DFT results

Within GGA-PBE, a neutral Au monovacancy (site 4 of 4) in Au3Ag (space group R-3m, #166) (supercell of 32 atoms) (remark: doubtful) is found to have a DOS within ~0.4 eV of E_F of 0.325 states/eV per atom.
A sheet of TaS2 was studied in GGA-PBEsol (remark: doubtful), where its DOS within ~0.4 eV of E_F equals 0.441 states/eV per atom.
Within PW91, Ni substituting for Co in fluorite-type CoSi2 (space group Fm-3m) (1 in 8) is found to have a DOS within ~0.4 eV of E_F of 0.321 states/eV per atom.
Within GGA-PBEsol, Ag incorporated on the Ni sublattice in NiTi martensite (8.33% Ag doping, -1.5% biaxial strain in the (010) plane) is found to have a DOS within ~0.4 eV of E_F of 0.999 states/eV per atom.